1. CaPt3B2 (P6/mmm): SevenNet-l3i5 (machine-learned potential) minimum optical phonon frequency ω_min at the Γ point (imaginary modes negative) -174.3 cm-1